Crystal  Space group  Functional  Shear modulus of elasticity [GPa]  Young's modulus [GPa]  Lateral contraction ratio ν  Calculated density [g/cc]  Bulk modulus of elasticity [GPa]  Universal elastic anisotropy index
Bi2 Ni4 Sb2 Zr3  I-42m  r2SCAN meta-GGA  63.3  160  0.26  8.53  111  0.03